Computed values

Within DFT (r2SCAN), La2NiPt6B in R-3m is found to have an elastic modulus c11 of 242 GPa, an elastic modulus c12 of 116 GPa, an elastic modulus c13 of 128 GPa, an elastic modulus c33 of 187 GPa, an elastic modulus c44 of 53.9 GPa and an elastic modulus c14 of -23.3 GPa.

Within DFT (r2SCAN), Sc3Pt2Si3 in Cmcm is found to have a DOS(EF) (with SOC) of 0.32 per eV per atom and an atomization energy per atom with SOC of 5.69 eV/atom.

Cu11Al9 in C2/m was studied in DFT (r2SCAN), where its minimum copper–aluminum bond distance d_min equals 2.39 Å and its shortest Cu–Cu bond length equals 2.39 Å.

Within r2SCAN+rVV10 shifted to the HSE06 gap, Ba3Hf2S7 in Cmmm is found to have a RI at 589 nm (along a) of 2.90, an index of refraction for b-polarized light (589 nm) of 2.93 and an index of refraction along c at a wavelength of 589 nm of 2.99.

Within DFT (r2SCAN), double perovskite Pr2MgIrO6 is found to have a me* at 14° from the ab-plane normal of 1.3 mₑ, a conduction-band effective mass at 14° from the a axis of 4.8 mₑ and an electron effective mass me* along the b direction of 11 mₑ.

Within DFT (r2SCAN), tetragonal scheelite BiVO4 in I41/a is found to have a m*_DOS (electrons) of 4.5 mₑ, a Nc at 300 K of 2.4e+20 cm^-3, an energy separation between the two lowest conduction bands of 0.34 eV, a valence-band hole effective mass of 1.3 mₑ, a hole DOS mass mdh of 4.5 mₑ and a Nv at 300 K of 2.4e+20 cm^-3.

Mg3Ge2O5(OH)4 in P31m was studied in r2SCAN+rVV10 shifted to the HSE06 gap, where its RI at 589 nm (polarization ⊥ c) equals 1.61 and its index of refraction along c at a wavelength of 589 nm equals 1.65.

Within DFT (r2SCAN), YNiIr2Si2 in Imma is found to have a Si 3p orbital occupancy per atom of 2.9 and a centroid of the occupied Si 3p PDOS (EF = 0) of -5.03 eV.

Ba2Mg3Ag in R-3m was studied in DFT (r2SCAN), where its Ba-5d N(EF) per eV per Ba atom equals 1.57 and its Ag-4d N(EF) per eV per Ag atom equals 0.034.

Within hybrid DFT (HSE06), K3ScSb2O6 in P-3m1 is found to have a computed band-gap energy of 3.7 eV.

MnIn2SnCl6 in R-3 was studied in r2SCAN+U+rVV10, where its magnetic moment per atom equals 0.0 μB per atom.

Within DFT (r2SCAN), VMo4Si3 in I4/mcm is found to have a density of electronic states at εF of 0.54 per eV per atom.

Within DFT (r2SCAN), Ba4Ga6O12S in I-43m is found to have a formation energy relative to the convex hull of 40 meV/atom, an E_coh of 5.12 eV/atom and a density of 4.30 g cm⁻³.

MnGaCr4S8 in F-43m was studied in DFT (r2SCAN), where its real part of the relative permittivity at 633 nm equals 9.4 and its imaginary dielectric function ε2(633 nm) equals 3.0.

Zn6Ga5 in C2/m was studied in DFT (r2SCAN), where its bare Drude plasma energy equals 7.30 eV, its minimum Drude plasma frequency over polarization directions equals 6.38 eV, its lowest plasmon energy ħω_pl equals 13.10 eV, its localised surface plasmon Q factor (−ε1/ε2) for 633 nm light equals 1.4, its solar absorptance αs (opaque) equals 15 % and its T_vis of a 10 nm film equals 9 %.

Sr2ErPaS6 in P21/c was studied in r2SCAN+rVV10, where its cell volume per atom equals 26 Å^3/atom.

Within hybrid DFT (HSE06), CdSnGeO5 in C2/c is found to have a computed band-gap energy of 3.5 eV.

MoNi5Cu2 in I4/mmm was studied in DFT (r2SCAN), where its average partial charge on molybdenum by Bader partitioning equals 0.80 e, its average partial charge on nickel by Bader partitioning equals -0.16 e and its average partial charge on copper by Bader partitioning equals 0.01 e.

Within r2SCAN+rVV10, CuAsBr in R-3m is found to have a real part of the relative permittivity at 633 nm of 8.0 and an imaginary dielectric function ε2(633 nm) of 5.2.

Within r2SCAN+U+rVV10, Cs6Fe3Br14 in P1 is found to have an a-axis hole mass mh,a of 9.4 mₑ.

In3SbS2 in Pmn21 was studied in r2SCAN+rVV10, where its ⟨V_Bader⟩(In) equals 20.9 Å3, its ⟨V_Bader⟩(Sb) equals 31.1 Å3 and its ⟨V_Bader⟩(S) equals 26.7 Å3.

Within r2SCAN+U, C-type vanadium(III) metaphosphate in Cc is found to have a net magnetization of 0.15 T.

KPrF4 in Pnma was studied in DFT (r2SCAN), where its bulk modulus B equals 63 GPa.

La2SbTe in Pmmn was studied in r2SCAN+rVV10, where its La 5d orbital occupancy per atom equals 2.1, its La 4f orbital occupancy per atom equals 0.2, its centroid of the occupied La 4f PDOS (EF = 0) equals -2.03 eV, its Sb 5s orbital occupancy per atom equals 1.5, its centroid of the occupied Sb 5s PDOS (EF = 0) equals -9.27 eV and its Sb 5p orbital occupancy per atom equals 3.7.

Within DFT (r2SCAN), Mg8In3Ga2 in Cmmm is found to have a real part of the relative permittivity at 633 nm of -2.3 and an imaginary dielectric function ε2(633 nm) of 33.

Within hybrid DFT (HSE06), Nd2HfS5 in Pnma (remark: 4f levels left out) is found to have a computed minimum direct band gap of 1.81 eV, a computed band gap in the presence of spin-orbit coupling of 1.78 eV and a computed Eg^dir (with SOC) of 1.78 eV.

Within DFT (r2SCAN), SrLaSn6 in R-3m is found to have a modulus of the lanthanum nuclear quadrupole coupling e²Qq/h of 3.95 MHz and a frequency of the uppermost La NQR line of 0.847 MHz.

Within r2SCAN+rVV10, Fr2Zn2S3 in C2/m is found to have a VB1–VB2 splitting of 0.38 eV.

Ca5Ni9P7 in P-6 was studied in DFT (r2SCAN), where its worst-axis ρ0λ equals 57.5 ×10⁻¹⁶ Ω m².

C16H14Cl2Mo2N6O5 in P-1 was studied in r2SCAN with spin–orbit coupling, where its hole-band spin splitting equals 0.00 meV, its linear spin-splitting coefficient for holes equals 0.00 eV Å, its magnitude of the conduction-band spin splitting equals 0.00 meV and its spin-splitting parameter α of the conduction band equals 0.00 eV Å.

Sr3Al2N4 in C2/c was studied in DFT (r2SCAN), where its enthalpy of formation equals -1.2 eV/atom.

Measurements on Th (Fm-3m) find a longitudinal speed of sound of 2.828 km/s (298 K, quasi-isotropic), a transverse speed of sound of 1630 m/s (fcc) and a Debye temperature of 165 K (α, A1). Within DFT (r2SCAN), α-thorium (remark: metallic, and in good metals electrons carry most of the heat) is found to have an electronic thermal conductivity from the Wiedemann–Franz law at 300 K of 58 W/m-K, a K/μ of 1.34, a P-wave velocity VP of 3.04 km s⁻¹, a transverse acoustic velocity of 1.86 km s⁻¹, a Debye-averaged speed of sound of 2.05 km s⁻¹, a Debye temperature (ΘD) of 192 K and a κL,min of 0.37 W/m-K.